Calculated properties

Calculations on the (Va_{S} + H_{i}) complex in zinc-blende ZnS in F-43m, #216 with hybrid DFT (HSE06) yield a total magnetisation (charge state +3) of 0 μB, a total magnetisation (charge state +1) of 0 μB and a total magnetisation (charge state -1) of 0 μB. Calculations on the N_{O} defect in silver permanganate (AgMnO4) in P21/c, #14 (atomic position 4e: 0.42, 0.62, 0.84) with r²SCAN with HSE06 band edges (remark: further charges may be stable) yield a ZPL energy for hole capture by the -1 charge state of 0.93 eV, a Franck–Condon shift for hole capture at charge -1 of 0.08 eV, a photoluminescence peak energy for radiative recombination of a valence-band hole with the defect in charge state -1 of 0.85 eV and an emission bandwidth at 300 K for hole capture by a center of charge -1 of 0.15 eV. With hybrid DFT (HSE06), we obtain for the (100) facet of zinc tetracyanoplatinate (ZnPt(CN)4) in P42/mcm, #132 (a half-occupied layer of Zn termination above 2 N, from the bulk band edges) an EA of 3.02 eV. With r²SCAN with HSE06 band edges, we obtain for Se vacancy in Cu2CdSnSe3S in Cm (site 4b at 0.14 0.25 0.77, in the growth that favours it most) (remark: further charges may be stable) an E_form at the VBM (q = 0) of 1.08 eV. Calculations on Ti3VC4 in Cmmm, #65 with DFT (r2SCAN) yield a formation energy per atom of -0.87 eV/atom. With DFT (r2SCAN), we obtain for the KNaGeO3(110) surface in Pna21, #33 (Na termination above KO, from the bulk band edges) an IP of 4.42 eV. Calculations on the (C_{O} + W_{Hf}) complex in monoclinic hafnia with hybrid DFT (HSE06) (remark: C_O–W_Hf can rearrange into a lower defect) yield a total magnetisation (charge state +2) of 0 μB, a total magnetisation (charge state 0) of 0 μB, a total magnetisation (charge state -1) of 1 μB, a total magnetisation (charge state -2) of 2 μB and a total magnetisation (charge state -3) of 3 μB. Calculations on the AuIn2(100) surface in P21/m, #11 (In termination above In, Au, Au, In, In, In, In and Au) with DFT (r2SCAN) yield an outward relaxation of surface In atoms relative to the slab center of -0.56 angstrom.